According to r2SCAN, the Sr–N complex (Sr_Hf–N_O) in ferroelectric orthorhombic HfO₂ (charge +1, at a 3-fold site of O, C1 symmetry) (remark: the structure may be metastable in r2SCAN) has a mean distance from N to 2 O neighbours (for the defect's N) of 1.472 Å and a net spin moment of 0 μB.
At the r2SCAN level, the N–Mg complex (N_O–Mg_Sc) in cubic Sc₂O₃ (charge +3, C1 symmetry) shows a mean distance from N to 2 O neighbours (for the defect's N) of 1.364 Å, a mean distance from Mg to 3 O neighbours (for the defect's Mg) of 2.000 Å and a net spin moment of 1 μB.
According to HSE06 at r2SCAN's lattice, the N–Li complex (N_O–Li_Ga) in monoclinic Ga₂O₃ (charge +2, at a 3-fold site of O and a 4-fold site of Ga, C1 symmetry) has a mean distance from N to 2 O neighbours (for the defect's N, 80-site cell, one k-point) of 1.331 Å and a bond length Li-O (the shortest at the defect, 80-site cell, one k-point) of 1.736 Å.
According to PBEsol at r2SCAN's lattice, the Y–N complex (Y_Zr–N_O) in ordered Hf₀.₅Zr₀.₅O₂ (Pc, #7) (polar orthorhombic phase, Hf and Zr in alternate (001) planes, charge +2, at a 3-fold site of O, C1 symmetry) (remark: the structure may be metastable in r2SCAN) has a mean distance from N to 2 O neighbours (for the defect's N) of 1.460 Å.